DFT results

formula & system & theory & remark & core-level Pd 3d5/2 binding-energy shift (relative to Pd bonded to 8 C in gaseous PdCp(allyl)) [eV] & initial-state part of the Pd 3d5/2 shift (relative to Pd bonded to 8 C in gaseous PdCp(allyl)) [eV] & final-state (screening) part of the Pd 3d5/2 shift (relative to Pd bonded to 8 C in gaseous PdCp(allyl)) [eV] \\
\hline
gaseous bis(hexafluoroacetylacetonato)palladium (Pd(hfac)2) & Pd atom (bonded to 4 O), isolated, in vacuum & r²SCAN ΔSCF on r²SCAN+rVV10 geometries & its lab check passed, but lacked some of these elements; functionals disagree widely; less sure for a transition metal in a compound & 1.79 & 1.98 & -0.19 \\